Computed values

r2SCAN with spin–orbit coupling gives holes in orthorhombic Cs2O3Zr (Cmcm, #63) a Seebeck coefficient at 600 K (doping 1e+18 per cm³) of 838 μV/K, a Seebeck coefficient at 600 K (doping 1e+19 per cm³) of 640 μV/K, a Seebeck coefficient at 600 K (doping 1e+20 per cm³) of 442 μV/K and a Seebeck coefficient at 600 K (doping 1e+21 per cm³) of 246 μV/K.

HSE06 with spin–orbit coupling gives holes in orthorhombic La2S5Sn (Pbam, #55) a Seebeck coefficient at 600 K (doping 1e+18 per cm³) of 574 μV/K, a Seebeck coefficient at 600 K (doping 1e+19 per cm³) of 412 μV/K, a Seebeck coefficient at 600 K (doping 1e+20 per cm³) of 223 μV/K and a Seebeck coefficient at 600 K (doping 1e+21 per cm³) of 83 μV/K.

r2SCAN with spin–orbit coupling gives holes in CaHBr (P4/nmm) a Seebeck coefficient at 600 K (doping 1e+18 per cm³) of 671 μV/K, a Seebeck coefficient at 600 K (doping 1e+19 per cm³) of 474 μV/K, a Seebeck coefficient at 600 K (doping 1e+20 per cm³) of 286 μV/K and a Seebeck coefficient at 600 K (doping 1e+21 per cm³) of 156 μV/K.

HSE06 with spin–orbit coupling predicts that electrons in monoclinic As4Ba2Ga2Sr (C2/m, #12) has a Seebeck coefficient at 600 K (doping 1e+18 per cm³) of -338 μV/K, a Seebeck coefficient at 600 K (doping 1e+19 per cm³) of -356 μV/K, a Seebeck coefficient at 600 K (doping 1e+20 per cm³) of -175 μV/K and a Seebeck coefficient at 600 K (doping 1e+21 per cm³) of -23 μV/K.

r2SCAN with spin–orbit coupling gives holes in cubic BiPtSc (F-43m, #216) (remark: The undoped crystal's own electrons and holes change the coefficient by 10 μV/K or more up to 10¹⁹ per cm³ at 300 K, up to 10²⁰ at 600 K and up to 10²⁰ at 900 K, and the second set's often at heavier doping and lower temperature too. Those values, of which some even have their sign reversed, hang on the gap, and on giving electrons and holes the same relaxation time. HSE06 gives these bands no gap) a Seebeck coefficient at 600 K (doping 1e+18 per cm³) of 5 μV/K, a Seebeck coefficient at 600 K (doping 1e+19 per cm³) of 42 μV/K, a Seebeck coefficient at 600 K (doping 1e+20 per cm³) of 123 μV/K and a Seebeck coefficient at 600 K (doping 1e+21 per cm³) of 50 μV/K.

r2SCAN with spin–orbit coupling predicts that electrons in orthorhombic KNbO3 (Amm2, #38) has a Seebeck coefficient at 600 K (doping 1e+18 per cm³) of -560 μV/K, a Seebeck coefficient at 600 K (doping 1e+19 per cm³) of -366 μV/K, a Seebeck coefficient at 600 K (doping 1e+20 per cm³) of -199 μV/K and a Seebeck coefficient at 600 K (doping 1e+21 per cm³) of -113 μV/K.

r2SCAN with spin–orbit coupling gives holes in double perovskite Cl6Cs2NaTb a Seebeck coefficient at 600 K (doping 1e+18 per cm³) of 796 μV/K, a Seebeck coefficient at 600 K (doping 1e+19 per cm³) of 597 μV/K, a Seebeck coefficient at 600 K (doping 1e+20 per cm³) of 399 μV/K and a Seebeck coefficient at 600 K (doping 1e+21 per cm³) of 201 μV/K.

HSE06 with spin–orbit coupling gives holes in orthorhombic HIOPb (Pnma, #62) a Seebeck coefficient at 600 K (doping 1e+18 per cm³) of 725 μV/K, a Seebeck coefficient at 600 K (doping 1e+19 per cm³) of 527 μV/K, a Seebeck coefficient at 600 K (doping 1e+20 per cm³) of 332 μV/K and a Seebeck coefficient at 600 K (doping 1e+21 per cm³) of 160 μV/K.

r2SCAN with spin–orbit coupling predicts that holes in orthorhombic AgNb3O8 (Ibam, #72) has a Seebeck coefficient at 600 K (doping 1e+18 per cm³) of 789 μV/K, a Seebeck coefficient at 600 K (doping 1e+19 per cm³) of 591 μV/K, a Seebeck coefficient at 600 K (doping 1e+20 per cm³) of 392 μV/K and a Seebeck coefficient at 600 K (doping 1e+21 per cm³) of 195 μV/K.

HSE06 with spin–orbit coupling predicts that holes in monoclinic CdCuGaS3 (Cm, #8) has a Seebeck coefficient at 600 K (doping 1e+18 per cm³) of 638 μV/K, a Seebeck coefficient at 600 K (doping 1e+19 per cm³) of 440 μV/K, a Seebeck coefficient at 600 K (doping 1e+20 per cm³) of 244 μV/K and a Seebeck coefficient at 600 K (doping 1e+21 per cm³) of 71 μV/K.

HSE06 with spin–orbit coupling predicts that electrons in cubic Ca3NP (Pm-3m, #221) has a Seebeck coefficient at 600 K (doping 1e+18 per cm³) of -530 μV/K, a Seebeck coefficient at 600 K (doping 1e+19 per cm³) of -333 μV/K, a Seebeck coefficient at 600 K (doping 1e+20 per cm³) of -153 μV/K and a Seebeck coefficient at 600 K (doping 1e+21 per cm³) of -47 μV/K.

HSE06 with spin–orbit coupling gives electrons in triclinic AgCN4H4 (P-1, #2) a Seebeck coefficient at 600 K (doping 1e+18 per cm³) of -707 μV/K, a Seebeck coefficient at 600 K (doping 1e+19 per cm³) of -510 μV/K, a Seebeck coefficient at 600 K (doping 1e+20 per cm³) of -315 μV/K and a Seebeck coefficient at 600 K (doping 1e+21 per cm³) of -143 μV/K.